{"compound": "(100) face of bare copper", "system": "ordered monolayer of the alcohol C18H38O (R-OH → RO* + ½ H2, R = octadecyl), 4.51 molecules/nm², 2 per cell", "method": "rev-vdW-DF2", "remark": "this kind of calculation missed its lab check; such changes were mostly too negative", "change in work function on coating [eV]": -1.52}
{"compound": "bare α-Al2O3(1-102) slab", "system": "ordered monolayer of the thiol C12H26S (R-SH → RS* + H*, R = dodecyl, H* on a surface anion), 4.11 molecules/nm², 1 per cell", "method": "rev-vdW-DF2", "remark": "this kind of calculation missed its lab check; such changes were mostly too negative", "change in work function on coating (the step in the vacuum level, with no band bending) [eV]": 0.23}
{"compound": "clean RuAl(110) surface", "system": "ordered monolayer of the phosphonic acid C6H7O3P (R-PO(OH)2 → RPO3H* + ½ H2, R = phenyl), 3.99 molecules/nm², 2 per cell", "method": "optB88-vdW on rev-vdW-DF2 geometries", "remark": "this kind of calculation missed its lab check; r2SCAN+rVV10's magnetism here may be an artefact; such changes were mostly too negative; noisy by about 0.05 eV", "change in work function on coating [eV]": -1.67}
{"compound": "H-passivated diamond(111) surface, with every outermost C atom capped by one H", "system": "ordered monolayer of the alkyne C12H5F17 (C-H* + R-C≡CH → C-CH=CHR*, R = 1H,1H,2H,2H-perfluorodecyl), 3.65 molecules/nm², 2 per cell", "method": "BEEF-vdW on rev-vdW-DF2 geometries", "remark": "this kind of calculation missed its lab check; such changes were mostly too negative", "change in work function on coating (the step in the vacuum level, with no band bending) [eV]": 1.39}
{"compound": "bare WC(0001), ending in W", "system": "ordered monolayer of the carboxylic acid C9H18O2 (R-COOH → RCOO* + ½ H2, R = octyl), 4.55 molecules/nm², 1 per cell", "method": "rev-vdW-DF2", "remark": "this kind of calculation missed its lab check; such changes were mostly too negative; a carboxylate has bent over, and binds through its carbon too", "change in work function on coating [eV]": -0.61}
{"compound": "bare w-ZnO(10-10)", "system": "ordered monolayer of the thiol C11H24OS (R-SH → RS* + H*, R = 11-hydroxyundecyl, H* on a surface anion), 3.98 molecules/nm², 2 per cell", "method": "rev-vdW-DF2", "remark": "this kind of calculation missed its lab check; such changes were mostly too negative", "change in work function on coating (the step in the vacuum level, with no band bending) [eV]": -0.95}
{"compound": "uncovered (110) surface of TiO2 with the rutile structure", "system": "ordered monolayer of the phosphonic acid C7H9O3P (R-PO(OH)2 → RPO3H* + H*, R = benzyl, H* on a surface anion), 3.49 molecules/nm², 2 per cell", "method": "optB88-vdW on rev-vdW-DF2 geometries", "remark": "this kind of calculation missed its lab check; sensitive to the slab's thickness; such changes were mostly too negative; protons moved, so the layer isn't quite the equation's product", "change in work function on coating (the step in the vacuum level, with no band bending) [eV]": -1.50}
{"compound": "bare Ir(111)", "system": "ordered monolayer of the carboxylic acid C13H10O2 (R-COOH → RCOO* + ½ H2, R = biphenyl-4-yl), 4.49 molecules per nm², 2 per cell", "method": "r²SCAN+rVV10 on rev-vdW-DF2 geometries", "remark": "this kind of calculation missed its lab check; such changes were mostly too negative", "change in work function on coating [eV]": -2.48}
{"compound": "clean TiN(100) surface", "system": "ordered monolayer of the carboxylic acid C13H23F3O2 (R-COOH → RCOO* + ½ H2, R = 12,12,12-trifluorododecyl), 3.74 molecules/nm², 1 per cell", "method": "rev-vdW-DF2", "remark": "this kind of calculation missed its lab check; such changes were mostly too negative", "change in work function on coating [eV]": 0.97}
{"compound": "(111) face of bare rhodium", "system": "ordered monolayer of the sulfonic acid C18H38O3S (R-SO3H → RSO3* + ½ H2, R = octadecyl), 4.02 molecules/nm², 1 per cell", "method": "rev-vdW-DF2", "remark": "this kind of calculation missed its lab check; such changes were mostly too negative", "change in work function on coating [eV]": -2.67}
{"compound": "(111) face of bare nickel", "system": "ordered monolayer of the alkyne C14H26 (R-C≡CH → RCC* + ½ H2, R = dodecyl), 5.5 molecules/nm², 2 per cell", "method": "r²SCAN+rVV10 on rev-vdW-DF2 geometries", "remark": "this kind of calculation missed its lab check; such changes were mostly too negative", "change in work function on coating [eV]": -1.26}
{"compound": "(110) face of bare tantalum", "system": "ordered monolayer of the phosphonic acid C10H6F17O3P (R-PO(OH)2 → RPO3* + H2, R = 1H,1H,2H,2H-perfluorodecyl), 3.26 molecules/nm², 1 per cell", "method": "r²SCAN+rVV10 on rev-vdW-DF2 geometries", "remark": "this kind of calculation missed its lab check; such changes were mostly too negative", "change in work function on coating [eV]": -1.07}
{"compound": "uncovered (110) surface of GeO2 with the rutile structure", "system": "ordered monolayer of the thiol C8H18S (R-SH → RS* + H*, R = octyl, H* on a surface anion), 4.2 molecules/nm², 3 per cell", "method": "optB88-vdW on rev-vdW-DF2 geometries", "remark": "this kind of calculation missed its lab check; sensitive to the slab's thickness; such changes were mostly too negative; not every molecule is bonded to the surface; protons moved, so the layer isn't quite the equation's product", "change in work function on coating (the step in the vacuum level, with no band bending) [eV]": -1.74}
{"compound": "(111) face of bare platinum", "system": "ordered monolayer of the alcohol C12H26O (R-OH → RO* + ½ H2, R = dodecyl), 5 molecules/nm², 1 per cell", "method": "optB88-vdW on rev-vdW-DF2 geometries", "remark": "this kind of calculation missed its lab check; such changes were mostly too negative; noisy by about 0.05 eV", "change in work function on coating [eV]": -1.26}
{"compound": "bare NiAl(110)", "system": "ordered monolayer of the phosphonic acid C10H6F17O3P (R-PO(OH)2 → RPO3* + H2, R = 1H,1H,2H,2H-perfluorodecyl), 3.46 molecules per nm², 2 per cell", "method": "optB88-vdW on rev-vdW-DF2 geometries", "remark": "this kind of calculation missed its lab check; such changes were mostly too negative; noisy by about 0.05 eV", "change in work function on coating [eV]": 0.22}
{"compound": "clean AlN(10-10) surface", "system": "ordered monolayer of the phosphonic acid C4H11O3P (R-PO(OH)2 → RPO3H* + H*, R = butyl, H* on a surface anion), 4.32 molecules/nm², 2 per cell", "method": "rev-vdW-DF2", "remark": "this kind of calculation missed its lab check; such changes were mostly too negative; protons moved, so the layer isn't quite the equation's product; the molecules pull a cation off the surface, and may etch it", "change in work function on coating (the step in the vacuum level, with no band bending) [eV]": -0.77}
{"compound": "bare Au(111)", "system": "ordered monolayer of the phosphonic acid C12H24F3O3P (R-PO(OH)2 → RPO3H* + ½ H2, R = 12,12,12-trifluorododecyl), 3.92 molecules per nm², 2 per cell", "method": "BEEF-vdW on rev-vdW-DF2 geometries", "remark": "this kind of calculation missed its lab check; such changes were mostly too negative; without the herringbone reconstruction", "change in work function on coating [eV]": 0.72}
{"compound": "clean MgO(100) surface", "system": "ordered monolayer of C6H6O (R-OH → RO* + H*, R = phenyl, H* on a surface anion), 3.25 molecules/nm², 2 per cell", "method": "rev-vdW-DF2", "remark": "this kind of calculation missed its lab check; such changes were mostly too negative; protons moved, so the layer isn't quite the equation's product", "change in work function on coating (the step in the vacuum level, with no band bending) [eV]": 0.59}
{"compound": "clean GaN(10-10) surface", "system": "ordered monolayer of the thiol C6HF5S (R-SH → RS* + H*, R = pentafluorophenyl, H* on a surface anion), 3.04 molecules/nm², 1 per cell", "method": "optB88-vdW on rev-vdW-DF2 geometries", "remark": "this kind of calculation missed its lab check; such changes were mostly too negative", "change in work function on coating (the step in the vacuum level, with no band bending) [eV]": 0.47}
{"compound": "bare m-ZrO2(-111) surface", "system": "ordered monolayer of the alcohol C10H5F17O (R-OH → RO* + H*, R = 1H,1H,2H,2H-perfluorodecyl, H* on a surface anion), 3.38 molecules/nm², 3 per cell", "method": "r²SCAN+rVV10 on rev-vdW-DF2 geometries", "remark": "this kind of calculation missed its lab check; such changes were mostly too negative; protons moved, so the layer isn't quite the equation's product", "change in work function on coating (the step in the vacuum level, with no band bending) [eV]": 0.06}
{"compound": "bare tetragonal SrTiO3(001), TiO2-ended", "system": "ordered monolayer of the phosphonic acid C12H27O3P (R-PO(OH)2 → RPO3H* + H*, R = dodecyl, H* on a surface anion), 2.2 molecules/nm², 2 per cell", "method": "r²SCAN+rVV10 on rev-vdW-DF2 geometries", "remark": "this kind of calculation missed its lab check; such changes were mostly too negative", "change in work function on coating (the step in the vacuum level, with no band bending) [eV]": -0.62}
{"compound": "bare β-Ga2O3(010)", "system": "ordered monolayer of the alcohol C10H5F17O (R-OH → RO* + H*, R = 1H,1H,2H,2H-perfluorodecyl, H* on a surface anion), 1.46 molecules per nm², 1 per cell", "method": "optB88-vdW on rev-vdW-DF2 geometries", "remark": "this kind of calculation missed its lab check; such changes were mostly too negative; includes a rearrangement of the surface", "change in work function on coating (the step in the vacuum level, with no band bending) [eV]": 0.07}
{"compound": "uncovered (110) surface of SnO2 with the rutile structure", "system": "ordered monolayer of the phosphonic acid C6H2F5O3P (R-PO(OH)2 → RPO3H* + H*, R = pentafluorophenyl, H* on a surface anion), 1.86 molecules/nm², 2 per cell", "method": "BEEF-vdW on rev-vdW-DF2 geometries", "remark": "this kind of calculation missed its lab check; sensitive to the slab's thickness; such changes were mostly too negative; protons moved, so the layer isn't quite the equation's product", "change in work function on coating (the step in the vacuum level, with no band bending) [eV]": 0.06}
{"compound": "bare Ti(0001)", "system": "ordered monolayer of the amine C12H27N (R-NH2 → RNH2*, R = dodecyl), 3.85 molecules per nm², 2 per cell", "method": "BEEF-vdW on rev-vdW-DF2 geometries", "remark": "this kind of calculation missed its lab check; r2SCAN+rVV10's magnetism here may be an artefact; such changes were mostly too negative; without spin, though the layer may be magnetic", "change in work function on coating [eV]": -2.39}